Within ωB97M-V//r²SCAN+rVV10, the reaction O-SiHCl2* + NH3 → O-SiHCl(NH2)* + HCl (co-reactant's ligand exchange; following O-H* + SiHCl3 → O-SiHCl2* + HCl; the grafted Si is bonded to one O of the surface) on SiO₂(101) surface (α-cristobalite) bearing 4.9 OH/nm² as single silanols (surface cell area 1.63 nm²) (remark: r2SCAN+rVV10 missed its lab check on barriers) is found to have an energy barrier measured from the adsorbed state of 0.50 eV, a transition state energy with respect to the isolated reactants of -0.17 eV, a reverse barrier (from the adsorbed state) of 0.29 eV and an overall barrier height, largest energy difference between any state and a later, higher one, counting desorption of 0.86 eV.

Within HSE06-D3(BJ)//r²SCAN+rVV10, the reaction SiMe2(NMe2)2 → SiMe2(NMe2)* + NMe2* (SiMe2(NMe2)2 = bis(dimethylamino)dimethylsilane) on amorphous HfO₂ surface with an OH density of 6.7 nm⁻² (1.19 nm² surface unit cell) (remark: r2SCAN+rVV10 missed its lab check on barriers; one patch of a glass that a learned potential made) is found to have a reaction barrier from the adsorbed state of 1.44 eV and a TS energy relative to separated reactants of 0.08 eV.